First-principles data

| formula | symmetry | system | theory | remark | result |
|---|---|---|---|---|---|
| Ti2Co4InAl intermetallic | P4/mmm | - | r2SCAN | doubtful | density of states within about 0.2 eV of the Fermi energy 0.309 states/eV per atom; spin polarization near the Fermi level 90.45 %; largest single-site spin moment (m_max) 0.944 μ_B |
| Pd5ZnBi | P4/mmm | +2% biaxial strain in the (001) plane | r2SCAN+rVV10 | doubtful | density of states within about 0.2 eV of the Fermi energy 0.577 states/eV per atom |
| lanthanum palladium phosphide (La2PdP2) | P6_3/mmc | at 1.5 GPa | r2SCAN | - | density of states within about 0.2 eV of the Fermi energy 0.240 states/eV per atom |
| tantalum zinc tin carbide (Ta4ZnSnC2) | P-6m2 | - | mBEEF | - | density of states within about 0.2 eV of the Fermi energy 0.505 states/eV per atom |
| TaMnCu6 intermetallic | P4/mmm | - | r2SCAN | - | density of states within about 0.2 eV of the Fermi energy 0.434 states/eV per atom; spin polarization near the Fermi level -3.57 %; largest single-site spin moment (m_max) 3.873 μ_B; orbital contribution to the magnetic moment of the most magnetic element 0.004 μ_B |
| Ba2Cu6In intermetallic | P-3m1 | - | WC | - | density of states within about 0.2 eV of the Fermi energy 0.505 states/eV per atom |
| barium yttrium manganese phosphide (BaYMn4P4) | P4/mmm | at 3 GPa | PBEsol+SOC | - | density of states within about 0.2 eV of the Fermi energy 0.470 states/eV per atom; largest single-site spin moment (m_max) 1.725 μ_B; largest magnitude of the atomic orbital moment μL 0.021 μ_B |
| Ca2AuCu4As3 | P-4m2 | +1.2% biaxial strain in the (001) plane | v2-sregTM | - | density of states within about 0.2 eV of the Fermi energy 0.329 states/eV per atom |
| CoNi2Al3 intermetallic | P4/mmm | - | LAK | - | density of states within about 0.2 eV of the Fermi energy 0.426 states/eV per atom |
| BaZnSb2 | I4/mmm | - | r2SCAN | - | density of states within about 0.2 eV of the Fermi energy 0.141 states/eV per atom |
| GeTa2C2Sn | I-4m2 | - | vdW-DF-cx | - | density of states within about 0.2 eV of the Fermi energy 0.819 states/eV per atom |
| lithium vanadium fluoride (Li2VF6) | P-31m | - | LDA+U | - | density of states within about 0.2 eV of the Fermi energy 0.534 states/eV per atom; spin polarization near the Fermi level 100 %; largest single-site spin moment (m_max) 1.060 μ_B |